Simulation summary

rhombohedral ZrSiC₂ in #160, nitrogen-for-carbon substitution (NC) (next to 1 Si), under +3.6% of biaxial strain in the (0001) plane (on the ordered crystal's own axes), 1 in 14
functional: SevenNet-l3i5 (machine-learned potential)
ΔE_sub: -3.36 eV